rev-vdW-DF2 run on CH3OH adsorbed on Rh(111) precovered with 7.0 Cl per nm², 1.01 nm² cell finished: shortest bond from adsorbate O to surface Rh = 2.18 Å, longest C-H bond length within the adsorbate = 1.10 Å, C-O bond length within the adsorbate = 1.45 Å, O-H bond length within the adsorbate = 1.00 Å